{"compound": "the reaction CH2CHCH2* + O* → CH2CCH2* + OH* on Ru(0001)", "method": "harmonic transition-state theory on r2SCAN+rVV10//rev-vdW-DF2", "remark": "the same calculation in rev-vdW-DF2 missed its lab check on barriers", "log10 of the forward rate coefficient in s⁻¹ per surface site at 200 °C, for unit coverages of the reactants": -3.6, "log10 of the forward rate coefficient in s⁻¹ per surface site at 300 °C, for unit coverages of the reactants": -0.6, "log10 of the forward rate coefficient in s⁻¹ per surface site at 400 °C, for unit coverages of the reactants": 1.5, "log10(k_rev/s⁻¹) at 300 °C, per site at unit coverages": 5.0}